DFT results

| Crystal | Symmetry | Method | Result |
|---|---|---|---|
| HfNbIr2 | No. 123 | r2SCAN | electron occupation of the 5d subshell per hafnium atom 3.0; band center ε_5d − EF of occupied Hf states -3.42 eV; electron occupation of the 4d subshell per niobium atom 4.2; band center ε_4d − EF of occupied Nb states -2.79 eV; electron occupation of the 5d subshell per iridium atom 7.9; band center ε_5d − EF of occupied Ir states -3.40 eV |
| Ti3Ir2Ga3 | P-62m | r2SCAN | electron occupation of the 3d subshell per titanium atom 2.8; band center ε_3d − EF of occupied Ti states -2.47 eV; electron occupation of the 5d subshell per iridium atom 7.9; band center ε_5d − EF of occupied Ir states -3.65 eV; electron occupation of the 4s subshell per gallium atom 1.1; band center ε_4s − EF of occupied Ga states -6.75 eV |